Calculated properties

According to PET-MAD-S 1.6+D3(BJ) (machine-learned potential), ZrTeFI in No. 1 has a ΔH_f of -1.96 eV/atom.
According to HSE06, Li4RuO4 in No. 87 has a density of states N(E) averaged over approximately E_F ± 0.2 eV of 0.215 states/eV per atom, a degree of spin polarisation around E_F of 84.18 % and a max. atomic spin moment m_s of 1.731 μB.
At the PET-MAD-S 1.6 (machine-learned potential) level, B7P3As2Sb2 in No. 160 shows a V/N of 14.0 Å³/atom.
According to HISS, Hf2CAs in P63/mmc (+2% biaxial strain in the (0001) plane) has a computed E_gap of 0.00 eV.